DFT results

At the DFT-PBEsol level, Al2BN3 [P3m1] (external pressure of 6 GPa) shows a hole conductivity effective mass (directional harmonic mean) of 0.859 m0. According to optB86b-vdW, Pb2HfTiO6 [P4/mmm] (at 9 GPa) has a hole conductivity effective mass (directional harmonic mean) of 0.423 m0. According to DFT-PBEsol, AgSeVO5 [Pbcm] (+1.5% biaxial strain in the (100) plane, other dimensions held) has a hole conductivity effective mass (directional harmonic mean) of 3.343 m0, an elastic strain energy of 3.209 meV atom⁻¹ and a mean in-plane stress σ_∥ (positive = tensile) of 2.913 GPa. According to DFT-PBE, InN6Sc5 [C2/m] (ε_biax = -0.8% in the (001) plane) has a hole conductivity effective mass (directional harmonic mean) of 0.512 m0, an elastic strain energy of 2.002 meV atom⁻¹ and a mean in-plane stress σ_∥ (positive = tensile) of -3.270 GPa. According to DFT-PBE, O6V2Zn [C2] (remark: doubtful) has a hole conductivity effective mass (directional harmonic mean) of 2.894 m0. At the DFT-PBE level, ScAlO3 [R3] (R3 order with 50% unlike pairs) (remark: doubtful) shows a hole conductivity effective mass (directional harmonic mean) of 1.443 m0. According to DFT-PBE, PtS5SeSn2 [Cm] has a hole conductivity effective mass (directional harmonic mean) of 0.431 m0. According to DFT-PBEsol, a free-standing 2D crystal of MoS3SeW has a hole conductivity effective mass (directional harmonic mean) of 0.511 m0. According to PW91, wurtzite CdTe has a hole conductivity effective mass (directional harmonic mean) of 0.161 m0. Experimentally, CdTe (F-43m) has a hole mass of 0.63 m_e. At the DFT-PBE level, NbO5Ta [P2_1/m] (ε_biax = +1.6% in the (001) plane) shows a hole conductivity effective mass (directional harmonic mean) of 2.367 m0, an elastic strain energy of 4.976 meV atom⁻¹ and a mean in-plane stress σ_∥ (positive = tensile) of 3.611 GPa. At the DFT (LDA) level, HfO8Zr3 [P4/mmm] (remark: doubtful) shows a hole conductivity effective mass (directional harmonic mean) of 0.711 m0. At the LAK level, C2SiZr [R3m] (external pressure of 7.5 GPa) shows a hole conductivity effective mass (directional harmonic mean) of 0.778 m0. At the r²SCAN+SOC level, BaSrHfSnO6 [Pmmm] (+0.8% uniaxial strain along [010]) (remark: doubtful) shows a hole conductivity effective mass (directional harmonic mean) of 1.216 m0. According to PBE+D3(BJ), AlGaO3 [R-3c] has a hole conductivity effective mass (directional harmonic mean) of 0.772 m0. At the DFT (LDA) level, InN3ScY [Cm] shows a hole conductivity effective mass (directional harmonic mean) of 0.446 m0. At the DFT-r2SCAN level, Al2Ga3InN6 [Cm] (under uniaxial strain of -1% in the [010] direction) (remark: doubtful) shows a hole conductivity effective mass (directional harmonic mean) of 0.634 m0. According to mBJ, O6SiSnZn2 [R3] (ε_biax = +1.2% in the (0001) plane) (remark: doubtful) has a hole conductivity effective mass (directional harmonic mean) of 3.008 m0. At the DFT-PBE level, InLi7O4 [C2/m] shows a hole conductivity effective mass (directional harmonic mean) of 3.365 m0. According to PBE+D3, O4SiSn [Pmn2_1] (ε_biax = +0.5% in the (001) plane) has a hole conductivity effective mass (directional harmonic mean) of 1.696 m0. At the DFT-PBE level, Ge3Si3N8 [R3] (remark: doubtful) shows a hole conductivity effective mass (directional harmonic mean) of 1.536 m0. At the DFT (LDA) level, Li2TaSbO6 [R3] shows a hole conductivity effective mass (directional harmonic mean) of 2.011 m0. According to DFT-r2SCAN, BaO6SrZr2 [Pmm2] (remark: doubtful) has a hole conductivity effective mass (directional harmonic mean) of 1.291 m0. According to PBE+D3(BJ), In4SSe3 [P3m1] (+1% strain along the [1-100] axis, no transverse cell relaxation) has a hole conductivity effective mass (directional harmonic mean) of 0.120 m0, an elastic strain energy of 0.336 meV atom⁻¹ and a σ_uniaxial (tensile > 0) of 0.662 GPa. At the DFT (LDA) level, KLaTi2O6 [Amm2] shows a hole conductivity effective mass (directional harmonic mean) of 1.277 m0.